Simulation summary

formula & system & theory & remark & electron affinity (EA) [eV] \\
\hline
ZrSe₂ & 2D form, +1.2% uniaxial strain along the shortest lattice vector & PBE0@PBE & - & 4.38 \\
ZnH₂O₂ & 2D form & PBE & - & 1.65 \\
WMoS₄ & 2D form & HSE06@PBE & - & 3.61 \\
SiP & 2D form, -1% in-plane biaxial strain & r²SCAN & - & 3.84 \\
CrCl₃ & 2D form, in the CrBr₃ lattice & PBE & - & 5.48 \\
GeS & 2D form & PBEsol & - & 3.31 \\
BiSbTe₃ & 2D form & PBEsol & - & 4.41 \\
AgBiCl₄ & 2D form & RPBE+D3 & - & 4.33 \\
BiInSe3 & sheet & HSE06@PBE & - & 4.95 \\
BiSbSe3 & sheet & HSE06 & doubtful & 5.01 \\
InGaSeTe & sheet, -1.2% biaxial strain in its plane & LDA & doubtful & 4.66 \\
InCl₃ & 2D form & PBEsol & - & 4.15 \\
PdTe₂ & 2D form, +2% in-plane biaxial strain & LDA+SOC & - & 4.41 \\
WMoSe₄ & 2D form, +1.6% uniaxial strain along the shortest lattice vector & PBEsol & - & 3.76 \\
MoTe₂ & 2D form, -0.5% in-plane biaxial strain & LDA & - & 3.87 \\
PbFI & 2D form, +0.75% in-plane biaxial strain & HSE06 & - & 4.04 \\
Hf₂SnS₃Se₃ & 2D form & PBEsol & doubtful & 5.74 \\
Hf2TiS5Se & sheet, on the lattice of Hf2ZrS5Se & HSE06 & - & 5.20 \\
PtPdSe₂S₂ & 2D form & PBEsol & - & 4.37 \\
WSSe & 2D form, -2% in-plane biaxial strain & r²SCAN+SOC & doubtful & 3.38 \\
ZnSnBr₆ & 2D form, +4% in-plane biaxial strain & PW91 & - & 5.41 \\
Sn₃Se₅S & 2D form & LAK & doubtful & 5.16 \\
Cu₂ReBr₆ & 2D form & HSE06 & - & 4.81 \\
SbP & sheet, +3% biaxial strain in its plane & r²SCAN+D3(BJ) & doubtful & 4.18 \\
BiCl₃ & 2D form & PBEsol+D3(BJ) & - & 4.25 \\
BiBr₃ & 2D form & optB88-vdW & - & 4.56 \\
InSbS3 & sheet & rSCAN & doubtful & 5.30 \\
NiClI & 2D form, -1% in-plane biaxial strain & LDA+U & doubtful & 5.47 \\
ZrSe3 & sheet, +0.8% biaxial strain in its plane & LDA & - & 5.18 \\
GeSe & sheet, -0.5% biaxial strain in its plane & PBE+D3 & doubtful & 2.96 \\
InSbSeTe₂ & 2D form, in the BiSbSeTe₂ lattice & r²SCAN & doubtful & 4.91 \\
ZnSnO₂ & 2D form & PBE & doubtful & 2.15 \\